Simulation summary

| formula | space group | theory | shear modulus [GPa] | Young's modulus [GPa] |
|---|---|---|---|---|
| AgCd2AlSe4 | I-42m | r²SCAN+rVV10 | 16 | 43 |
| tetragonal F2OPb2 | P42/nmc | r²SCAN | 18 | 46 |
| rhombohedral AsKMgO4 | R-3 | r²SCAN | 33 | 84 |
| La2IrCu | P21/m | r²SCAN | 16 | 45 |
| GaCrSbO6 | P42nm | r²SCAN+U | 98 | 257 |
| tetragonal GaNbZn2 | P4/mmm | r²SCAN | 89 | 221 |
| BiCuS2 | Pnma | r²SCAN | 26 | 67 |
| Th2Co6B | Fm-3m | r²SCAN | 62 | 164 |